Simulation summary

(011)-oriented orthorhombic CuMnCrO4 surface in No. 74, half a layer of Mn termination above Cu, from the bulk band edges
functional: HSE
E_vac − E_CBM: 2.6 eV

Si2BP in I-42d, (101) surface, ending in half a plane of Si over P, from the bulk band edges
functional: HSE
E_vac − E_CBM: 4.5 eV

MgRhF6 in R-3, (0001) surface, ending in 3 F over Rh, from the bulk band edges
functional: r²SCAN
E_vac − E_CBM: 8.8 eV

(010)-oriented orthorhombic NaAl5Ti2O12 surface in No. 55, half a layer of NaAl termination above O, from the bulk band edges
functional: HSE
E_vac − E_CBM: 2.4 eV

(010)-oriented monoclinic Zn2WO4 surface in No. 15, 2 O termination above 2 Zn, from the bulk band edges
functional: r2SCAN+U
E_vac − E_CBM: 4.3 eV

(40-1)-oriented monoclinic Cu2ZrTe2S surface in No. 12, Te termination above half a layer of Cu and Te, from the bulk band edges
functional: HSE
E_vac − E_CBM: 4.0 eV

MgFeSi2O6 in C2/c, (001) surface, ending in O over O, O and Si, from the bulk band edges
functional: r2SCAN+U
E_vac − E_CBM: 2.2 eV

Ba8HfTi7O24 in I4mm, (110) surface, ending in half a plane of O over Ba4Ti4O4, from the bulk band edges
functional: r²SCAN
E_vac − E_CBM: 3.0 eV

(11-20)-oriented hexagonal Nd3FeGaSe7 surface in No. 173, Nd termination above Nd and Se, from the bulk band edges
functional: r²SCAN
remark: 4f levels left out
E_vac − E_CBM: 2.9 eV

(011)-oriented orthorhombic YCuS2 surface in No. 19, Cu termination above S, from the bulk band edges
functional: r²SCAN
E_vac − E_CBM: 4.1 eV

(101)-oriented chalcopyrite CuBSe2 surface in No. 122, Cu termination above Se, from the bulk band edges
functional: HSE
E_vac − E_CBM: 2.8 eV

(010)-oriented monoclinic ZrF4 surface in No. 14, 2 F termination above ZrF, from the bulk band edges
functional: r²SCAN
E_vac − E_CBM: 4.9 eV

(001)-oriented chalcostibite CuSbS2 surface, CuS termination above S, from the bulk band edges
functional: r2SCAN+rVV10
E_vac − E_CBM: 4.3 eV
measured: CuSbS2 (Pnma): electron affinity = 3.43 eV (XPS)

(001)-oriented tetragonal MgHg2CdTe4 surface in No. 121, half a layer of Hg termination above 2 Te, from the bulk band edges
functional: HSE
E_vac − E_CBM: 4.4 eV

(10-1)-oriented monoclinic Au3F8 surface in No. 14, F termination above AuF2, from the bulk band edges
functional: HSE
E_vac − E_CBM: 5.7 eV

(001)-oriented orthorhombic Cs2CoO3 surface in No. 64, half a layer of O termination above Co, from the bulk band edges
functional: r2SCAN+U
E_vac − E_CBM: 2.7 eV

(110)-oriented cubic Be2C surface in No. 225, half a layer of Be2C termination above Be2C, from the bulk band edges
functional: r²SCAN
E_vac − E_CBM: 2.9 eV

(001)-oriented orthorhombic Cd4Te3S surface in No. 25, half a layer of Cd termination above TeS, from the bulk band edges
functional: HSE
E_vac − E_CBM: 4.2 eV

(110)-oriented orthorhombic Bi6Cr2O15 surface in No. 37, O termination above Cr, O, O, O, Bi, O and Bi, from the bulk band edges
functional: r²SCAN
E_vac − E_CBM: 5.6 eV

CuCr2O4 in I41/amd, (110) surface, ending in half a plane of Cu over 2 O, from the bulk band edges
functional: r²SCAN
E_vac − E_CBM: 4.8 eV

Zn2SiO4 in R-3, (10-11) surface, ending in O (out of 3 O) over Zn, Si, O, Zn (out of ZnO) and 2 O, from the bulk band edges
functional: HSE
E_vac − E_CBM: 3.9 eV

(100)-oriented orthorhombic Sr2Mn2O5 surface in No. 55, half a layer of O termination above O and SrO, from the bulk band edges
functional: HSE
E_vac − E_CBM: 3.2 eV

(110)-oriented orthorhombic Ca2Bi2O7 surface in No. 74, half a layer of O termination above O and 2 O, from the bulk band edges
functional: r²SCAN
E_vac − E_CBM: 6.2 eV

Ag2GeS3 in Cmc21, (110) surface, ending in GeS2 over Ag, from the bulk band edges
functional: HSE
E_vac − E_CBM: 4.7 eV